Simulation summary

Compound, Space group, Case, Theory, Result, measured
Ba5CaO6, P-3m1, -, r2SCAN meta-GGA, heat of formation -2.78 eV atom⁻¹, -
iridium silicide Ir2Si, Pnma, (001) surface plane, r2SCAN meta-GGA, surface energy 2.16 J/m², -
PbSO4, I41/a, -, GGA-PBEsol, mass density 6.39 g/cm^3, "PbSO4 (anglesite, Pnma): density 6.2 g/cm³"
F–Si–NH–Si(NH)–OCH3 dimers, -, -, "VASP (PBE, initial state)", N 1s CLS -0.14 eV; Si 2p chemical shift for the right-hand atom 0.47 eV, -